First-principles data

Q: What does rev-vdW-DF2//r²SCAN+rVV10 give for the etch step (*Si)3SiF + HF(g) → (*Si)2SiF2 + *SiH (HF breaking the Si-Si back bond) on Si(111) covered by 1 ML H (one per top Si atom) (cell area 1.15 nm²) (remark: not checked against measurements)?
A: The E_ads before reaction (negative = bound) is -0.27 eV and the reaction energy from the separated reactants to the product is -0.51 eV.

Task: estimate the RPBE//r²SCAN+rVV10 result for the reaction Y-O-H* + HfCl4 → Y-O-HfCl3* + HCl (next cycle's ligand exchange; following O-H* + YCp3 → O-Y(C5H5)2* + CpH and then O-Y(C5H5)2* + H2O → O-Y(C5H5)(OH)* + CpH and then O-Y(C5H5)(OH)* + H2O → O-Y(OH)2* + CpH; the grafted Y is bonded to three O and one OH of the surface) on α-cristobalite SiO2(101) with 4.9 single silanols per nm² (1.63 nm² cell) (remark: not checked against measurements; a surface group had already gained or lost an atom, unlike in the equation; the starting fragment isn't quite the equation's).
Answer: E_ads before reaction (negative = bound) -1.25 eV, net reaction energy including product desorption, from separated reactants to separated products -0.01 eV, reaction energy at the most stable site found, from separated reactants to separated products -0.27 eV, product-complex energy relative to the separated reactants (products adsorbed, not yet desorbed) -0.16 eV and desorption energy of the gaseous product 0.15 eV